a-InGaZnO4 model prepared by cooling at 270 K/ps, Ga atom (bonded to 4 O at 1.82 to 1.89 Å), no defects, quench #7
functional: LAK on r2SCAN geometries
remark: such values missed their lab check; a learned potential made the glass
⁷¹Ga quadrupole coupling constant (C_Q): -16.9 MHz